Simulation summary

We ran TASK on interstitial C near the interface of amorphous HfO2 on amorphous InGaZn4O7 (4.5 Å into the amorphous InGaZn4O7 from interface 2, bonded to 3 O at charge +4, bonded to 1 Ga + 2 O at charge +2) (remark: one site in one model; shallow levels aren't counted) and found that its stable charge state at the a-InGaZn4O7 VBM is 4 e and its defect charge state with the Fermi level at the conduction band edge of amorphous InGaZn4O7 is 2 e.

We ran HISS on W on Zn's site with added H near the interface of amorphous Al2O3 on amorphous InGaZn4O7 (6.9 Å into the amorphous InGaZn4O7 from interface 1) (remark: one site in one model; shallow levels aren't counted; a lower state of another sort isn't counted) and found that its stable charge state at the a-InGaZn4O7 VBM is 5 e and its defect charge state with the Fermi level at the conduction band edge of amorphous InGaZn4O7 is 3 e.